Simulation summary

SiPd2 in I4/mmm, +2.25% shear strain between [100] and [001] by DFT (r2SCAN) → density of states within about 0.2 eV of the Fermi level 0.333 states/eV per atom, energy relative to the unstrained cell 1.431 meV/atom, shear stress 1.457 GPa
ZnS in Pm-3m, No. 221 by DFT (PBEsol) → density of states within about 0.2 eV of the Fermi level 0.599 states/eV per atom, mean Fermi velocity 6.223 10⁵ m/s
ordered Cs$_{2.5}$K$_{0.5}$As in P-6m2, No. 187 by DFT (PBEsol) → density of states within about 0.2 eV of the Fermi level 0.257 states/eV per atom
Ta$_{2}$TiVC$_{3}$ in Cm, No. 8 by LAK → density of states within about 0.2 eV of the Fermi level 0.418 states/eV per atom
Au4Zn in I4/mmm by DFT (r2SCAN) → density of states within about 0.2 eV of the Fermi level 0.266 states/eV per atom
YP in Cmcm by DFT (PBEsol) → density of states within about 0.2 eV of the Fermi level 0.113 states/eV per atom
PtVMoS6 in Cm by DFT (LDA) → density of states within about 0.2 eV of the Fermi level 0.352 states/eV per atom
Pt$_{3}$Ni$_{3}$Cd$_{2}$ in Pmmm, No. 47 by DFT (PBEsol) → density of states within about 0.2 eV of the Fermi level 0.951 states/eV per atom, spin polarisation near the Fermi level -32.46 %, shear modulus (Hill average) 64.97 GPa, Young's modulus (Hill average) 175.4 GPa, largest spin moment on one atom 0.532 μB, Poisson's ratio (Hill average) 0.350